Computed values

[HSE06] diamond cubic elemental silicon (#227), Au_Si–Ge_Si pair, charge 0, spin 3/2, about C3v symmetry, nucleus: Si with 4 Si at 2.35 to 2.36 Å, 6.02 Å from the atom with the most spin, mean of 3 alike (remark: the ground state is unsure; the isotropic part lacks core polarization): A_iso(²⁹Si) = -6.98 MHz, anisotropic part b of the silicon-29 hyperfine interaction (where A∥ = a + 2b) = -1.47 MHz
[r2SCAN on HSE06 geometries] 4H-carborundum (#186), complex of a chlorine-on-carbon substitution and a vanadium-on-silicon substitution, 4H polytype, charge +3, spin 1/2, on the quasi-cubic site of C and the quasi-cubic site of Si, about Cs symmetry, nucleus: Si with 4 C at 1.87 to 1.90 Å, 3.21 Å from the atom with the most spin, mean of 2 alike (remark: the isotropic part lacks core polarization): A_iso(²⁹Si) = -9.03 MHz, anisotropic part b of the silicon-29 hyperfine interaction (where A∥ = a + 2b) = -0.58 MHz